| formula | symmetry | method | remark | E_f [eV per atom] |
|---|---|---|---|---|
| GaBrI2 | Cm | DFT-LDA | - | -0.9 |
| pyrochlore indium germanate | - | DFT-LDA | doubtful: it includes the strain energy of another functional's geometry | -2.0 |
| AgYSn2 | P4/mmm | GGA-PBEsol | - | -0.5 |
| Rb2NaRhI4Br2 | C2/m | GGA-PBEsol | - | -1.2 |